With GGA-PBEsol, we obtain for LiHgBiF6 in P3 (+1% uniaxial strain along [0001], other dimensions held) a min. optical phonon freq. at Γ (imag. as negative) of 51.90 1/cm, a mean electronic dielectric constant ε_∞ of 3.472, a direction-averaged n(0) of 1.863 and an optical birefringence (extraordinary minus ordinary) of 0.043. With GGA-PBEsol, we obtain for MoAs2 in C2/m, #12 ([001] axis strained uniaxially by +3%) a min. optical phonon freq. at Γ (imag. as negative) of 131.2 1/cm. Calculations on TaNiAl in Imma with HSE yield a min. optical phonon freq. at Γ (imag. as negative) of 71.65 1/cm. Calculations on SnSe2O6 in P2_1/c, #14 (under biaxial strain of +1.2% in the (100) plane) with r²SCAN yield a min. optical phonon freq. at Γ (imag. as negative) of 26.69 1/cm. With MACE-MPA-0 (machine-learned potential), we obtain for Co3ScB2 in P6/mmm, #191 a min. optical phonon freq. at Γ (imag. as negative) of 152.1 1/cm. With r²SCAN, we obtain for Ir2CdAl in P4/mmm a min. optical phonon freq. at Γ (imag. as negative) of 99.20 1/cm. With GGA-PBEsol, we obtain for Co2MnMg in P4/mmm, #123 (-2.25% biaxial strain in (001), no Poisson relaxation) a min. optical phonon freq. at Γ (imag. as negative) of 206.4 1/cm. Calculations on LiHSe in Cc, #9 with HSE yield a min. optical phonon freq. at Γ (imag. as negative) of 79.64 1/cm. With optB88-vdW, we obtain for NiPt2YB in P4/mmm, #123 a min. optical phonon freq. at Γ (imag. as negative) of -91.84 1/cm. Calculations on V5Pb in Cmmm with GGA-PBEsol yield a min. optical phonon freq. at Γ (imag. as negative) of 110.3 1/cm. Calculations on BaV2O6 in Pbam with GGA-PBEsol yield a min. optical phonon freq. at Γ (imag. as negative) of 49.69 1/cm. With GGA-PBEsol, we obtain for Cd4SbAsBr2 in I-4, #82 (lattice parameters set to Cd4SbAsI2 values) a min. optical phonon freq. at Γ (imag. as negative) of 11.38 1/cm. With HSE, we obtain for Sn2Pd in Fm-3m, #225 ([001] axis strained uniaxially by -3%) a min. optical phonon freq. at Γ (imag. as negative) of 123.6 1/cm. With GGA-PBEsol, we obtain for Sn2CrTiO8 in Immm, #71 a min. optical phonon freq. at Γ (imag. as negative) of 60.81 1/cm. With PET-OMat-S (machine-learned potential), we obtain for GaAlN2 in R-3m, #166 a min. optical phonon freq. at Γ (imag. as negative) of 182.4 1/cm, a directionally averaged lattice thermal conductivity κ_L at 300 K of 13.39 W/(m·K), a lattice thermal conductivity κ_⊥ (normal to c) at 300 K of 13.69 W/(m·K), a lattice thermal conductivity κ_L along c at 300 K of 12.80 W/(m·K) and an average lattice thermal conductivity of the isotopically pure crystal at 300 K of 13.46 W/(m·K). Calculations on ZrGeO4 in Cmmm with SG4 yield a min. optical phonon freq. at Γ (imag. as negative) of 122.5 1/cm, a mean electronic dielectric constant ε_∞ of 4.915 and a direction-averaged n(0) of 2.217. Calculations on Sr4SbBiO in I4mm, #107 with GGA-PBEsol yield a min. optical phonon freq. at Γ (imag. as negative) of 57.49 1/cm. Calculations on α-Bi2O3 in P2_1/c, #14 (under biaxial strain of -0.8% in the (001) plane) with r²SCAN yield a min. optical phonon freq. at Γ (imag. as negative) of 38.74 1/cm, a mean electronic dielectric constant ε_∞ of 5.985 and a direction-averaged n(0) of 2.446. Experiment gives unstrained Bi2O3 (P21/c) a refractive index of 2.45 (at 589 nm). Calculations on Sn3Pb3S2Se4 in P-3m1, #164 ([1-100] axis strained uniaxially by +2.25%) with PET-OMAD-S (machine-learned potential) yield a min. optical phonon freq. at Γ (imag. as negative) of 15.28 1/cm. With Stillinger-Weber (force field), we obtain for Zn4SSeTe2 in Cm, #8 ([010] axis strained by +3%, remaining dimensions unchanged) a min. optical phonon freq. at Γ (imag. as negative) of 78.75 1/cm. Calculations on PtSnTe4 in P2/m, #10 with GGA-PBEsol yield a min. optical phonon freq. at Γ (imag. as negative) of 27.10 1/cm. With GGA-PBEsol, we obtain for LiCd9 in P4/mmm, #123 (lattice parameters set to Ag9Li values) a min. optical phonon freq. at Γ (imag. as negative) of 22.35 1/cm. With GGA-PBEsol, we obtain for PtTi3 in Pm-3n, #223 (P = 1.5 GPa) a min. optical phonon freq. at Γ (imag. as negative) of 119.1 1/cm. With r²SCAN+rVV10, we obtain for GaTaSeCl4 in C2, #5 ([100] axis strained uniaxially by -3%) a min. optical phonon freq. at Γ (imag. as negative) of -27.19 1/cm. Calculations on ZrNiCuSi2 in I-4m2 (+2.4% uniaxial strain along [100], other dimensions held) with r²SCAN yield a min. optical phonon freq. at Γ (imag. as negative) of 149.7 1/cm. With GGA-PBEsol, we obtain for Ti3Ir2PdAl3 in P-62m a min. optical phonon freq. at Γ (imag. as negative) of 92.93 1/cm. Calculations on Pt2MoW in Pmmm, #47 with PET-OMat-S (machine-learned potential) yield a min. optical phonon freq. at Γ (imag. as negative) of 95.54 1/cm. With r²SCAN+D3(BJ), we obtain for GeSbSe3 in R-3 a min. optical phonon freq. at Γ (imag. as negative) of 32.72 1/cm. With r²SCAN, we obtain for CsNaZnS2 in C2/c a min. optical phonon freq. at Γ (imag. as negative) of 32.58 1/cm, a mean electronic dielectric constant ε_∞ of 3.895 and a direction-averaged n(0) of 1.974. Calculations on InGa2B2As5 in R3m (at 1.5 GPa) with GGA-PBEsol yield a min. optical phonon freq. at Γ (imag. as negative) of 30.36 1/cm. With r²SCAN, we obtain for Ag2CsCl3 in Immm, #71 a min. optical phonon freq. at Γ (imag. as negative) of 32.41 1/cm, a mean electronic dielectric constant ε_∞ of 3.342 and a direction-averaged n(0) of 1.828. With HSE03, we obtain for Ti3AlC in Pm-3m (+2.4% biaxial strain in the (001) plane, other dimensions held) a min. optical phonon freq. at Γ (imag. as negative) of 200.4 1/cm.